First-principles data

Na2CaSnS4 (I-42m) by r²SCAN => ΔH_f -1.30 eV/atom